r2SCAN run on cesium copper selenide (CsCu₂Se₂) in No. 87 finished: crystal density = 5.34 g/cm^3, E_hull (compound itself excluded from the hull) = 83 meV/atom, atomisation energy per atom = 3.28 eV per atom, DOS(EF) = 0.61 per eV per atom
r2SCAN+U+rVV10 run on silver iron iodide (Ag₂FeI₄) in No. 121 finished: crystal density = 5.18 g/cm^3, E_hull (compound itself excluded from the hull) = 30 meV/atom
r2SCAN+rVV10 run on barium silver fluoride (BaAgF₄) in No. 140 finished: crystal density = 5.13 g/cm^3, E_hull (compound itself excluded from the hull) = 1 meV/atom, atomisation energy per atom = 4.27 eV per atom
r2SCAN+rVV10 run on potassium rhenium hydride (K₃ReH₆) in No. 225 finished: crystal density = 3.37 g/cm^3, E_hull (compound itself excluded from the hull) = 169 meV/atom, atomisation energy per atom = 2.62 eV per atom
PBE run on 2-MnP4 in P-1 finished: crystal density = 4.05 g/cm^3, E_hull (compound itself excluded from the hull) = -62 meV/atom, atomisation energy per atom = 3.95 eV per atom; vs lab value: density = 4.065 g/cm³ (triclinic 2-layer (2L), 298 K, X-ray density)
r2SCAN run on AlMoO4 in P-1 finished: crystal density = 5.29 g/cm^3, E_hull (compound itself excluded from the hull) = 42 meV/atom, atomisation energy per atom = 6.00 eV per atom
PBE run on cesium silver titanium telluride (Cs₂Ag₂TiTe₄) in No. 134 finished: crystal density = 5.13 g/cm^3, atomisation energy per atom = 3.13 eV per atom
PBE run on thallium hafnium fluoride (Tl₅Hf₂F₁₃) in No. 10 finished: crystal density = 6.16 g/cm^3, E_hull (compound itself excluded from the hull) = 31 meV/atom, atomisation energy per atom = 4.68 eV per atom
r2SCAN run on Na2Cu2ZnSe3 in P63mc finished: crystal density = 4.84 g/cm^3, E_hull (compound itself excluded from the hull) = 37 meV/atom, atomisation energy per atom = 3.13 eV per atom
PBE run on yttrium hafnium niobium oxide (YHfNbO₆) in No. 149 finished: crystal density = 6.28 g/cm^3, E_hull (compound itself excluded from the hull) = 78 meV/atom, atomisation energy per atom = 7.23 eV per atom
r2SCAN+U run on barium nickel fluoride (Ba₅Ni₅F₂₉) in No. 1 finished: crystal density = 4.02 g/cm^3, E_hull (compound itself excluded from the hull) = 46 meV/atom
r2SCAN+rVV10 run on MoHg2P2S2 in P-3m1 finished: crystal density = 7.12 g/cm^3, E_hull (compound itself excluded from the hull) = 26 meV/atom, atomisation energy per atom = 3.36 eV per atom, DOS(EF) = 0.11 per eV per atom
r2SCAN run on intermetallic FeCo₃Pt in No. 160 finished: crystal density = 11.61 g/cm^3, E_hull (compound itself excluded from the hull) = 63 meV/atom, atomisation energy per atom = 5.02 eV per atom, DOS(EF) = 0.50 per eV per atom
r2SCAN+U run on sodium nickel aluminum oxide (Na₃Ni₂AlO₆) in No. 5 finished: crystal density = 4.44 g/cm^3, E_hull (compound itself excluded from the hull) = 7 meV/atom
r2SCAN run on Ti6O11 in C2/m finished: crystal density = 3.92 g/cm^3, E_hull (compound itself excluded from the hull) = 53 meV/atom, atomisation energy per atom = 6.72 eV per atom, DOS(EF) = 0.38 per eV per atom; vs lab value: Ti6O11 (P-1): cohesive energy = 6.5652 eV per atom (0 K)
r2SCAN run on intermetallic ThMn in No. 221 finished: crystal density = 9.58 g/cm^3, E_hull (compound itself excluded from the hull) = 149 meV/atom, atomisation energy per atom = 4.45 eV per atom, DOS(EF) = 1.09 per eV per atom